1. Br₃I₆Rb₃Sb₂ in P-3m1, no. 164: r2SCAN+rVV10 density 4.30 g/cm³, energy above the convex hull of competing phases 23 meV/atom, E_coh 2.58 eV per atom
2. Al₃CdSb₅ in P-4, no. 81: r2SCAN+rVV10 density 4.64 g/cm³, energy above the convex hull of competing phases 48 meV/atom, E_coh 3.08 eV per atom
3. Au₃O₃Y in R-3c, no. 167: r2SCAN density 10.47 g/cm³, energy above the convex hull of competing phases 148 meV/atom, E_coh 4.61 eV per atom
4. Gd₃O₆Ti in Ia-3, no. 206: r2SCAN+U density 7.06 g/cm³, energy above the convex hull of competing phases 80 meV/atom